A surface Ga atom (bonded to 4 O, and to N of the adsorbate; 2.0 Å below the adsorbate-free surface's top heavy atom) beside intact adsorbed In(NMe2)3 on bare, unpassivated amorphous InGaZnO₄ (coverage 0.86 per nm²) was studied in HSE06 ΔSCF on r2SCAN+rVV10 geometries (remark: its lab check passed, but had no case like this; one small patch, and a learned potential made the glass), where its gallium 2p3/2 core-electron binding energy shift (ΔCEBE) from the same level in the substrate equals 0.17 eV.